When a Ni/BP(001) stack is calculated with DFT (r2SCAN), the interface energy is 1.14 J/m².
We ran DFT (r2SCAN) on a Sr/CdTe(110) stack and found that its interface energy is -3.60 J/m².
When HfGe on SiGe(110) is calculated with DFT (r2SCAN), the interface energy is 1.19 J/m².
When a TiGe₂/ZnTe(001) stack is calculated with DFT (r2SCAN), the interface energy is 0.981 J/m².
We ran DFT (r2SCAN) on a Rh₂Si/BeTe(110) stack and found that its interface energy is 1.07 J/m².
We ran DFT (r2SCAN) on Na on CdS(10-10) and found that its interface energy is -2.40 J/m².
We ran DFT (r2SCAN) on Yb on BeTe(001) and found that its interface energy is -2.12 J/m².
When a VSi₂/CdZnTe₂(110) stack is calculated with DFT (r2SCAN), the interface energy is 1.57 J/m².
When an ErSi/Si(111) stack is calculated with DFT (r2SCAN), the interface energy is 0.928 J/m².
When a Mo/ZnTe(110) stack is calculated with DFT (r2SCAN), the interface energy is 1.66 J/m².
When an IrGe/GaAs(110) stack is calculated with DFT (r2SCAN), the interface energy is 0.892 J/m².
We ran DFT (r2SCAN) on a Sc₃Si₅/Ga₂AsSb(110) stack and found that its interface energy is 0.265 J/m².
When an IrGe/SiGe(001) stack is calculated with DFT (r2SCAN), the interface energy is 0.749 J/m².
When a CoSi₂/SiGe(110) stack is calculated with DFT (r2SCAN), the interface energy is 1.14 J/m².
We ran DFT (r2SCAN) on a Sb/Cd₂SeTe(001) stack and found that its interface energy is 0.661 J/m².
We ran DFT (r2SCAN) on Y on InP(110) and found that its interface energy is -4.67 J/m².